Computed values

Ba5 Ga4 S7 Te4 (Imm2, no. 44) | r2SCAN and r2SCAN+rVV10 | highest polar longitudinal frequency: 393 cm-1